Calculated properties

We ran hybrid DFT (HSE06) on LiIn3P2Te2 (P-4m2) and found that its theoretical bandgap energy is 1.50 eV.
We ran PET-OMat-S (machine-learned potential) on CoAu7 (Fm-3m) (remark: not the ground state) and found that its shear modulus (VRH average) is 16.12 GPa, its aggregate Young's modulus Y (VRH) is 46.52 GPa, its elastic tensor component C11 is 146.3 GPa, its elastic tensor component C12 is 131.1 GPa, its elastic tensor component C44 is 26.48 GPa and its ν (Hill average) is 0.443.
We ran SevenNet-l3i5 (machine-learned potential) on Sr2YO3 (P-3m1) (P3m1 order with 17% unlike pairs) and found that its E_f is -2.72 eV/atom.
When ZrNiPdSi2 (I-4m2, No. 119) is calculated with hybrid DFT (HSE06), the elastic tensor component C33 is 291.4 GPa, the elastic tensor component C44 is 85.45 GPa, the ν (Hill average) is 0.319, the speed of sound (longitudinal, polycrystalline) is 6.234 km s⁻¹, the polycrystalline transverse sound velocity is 3.215 km s⁻¹ and the Debye temperature derived from elastic moduli is 438.2 K.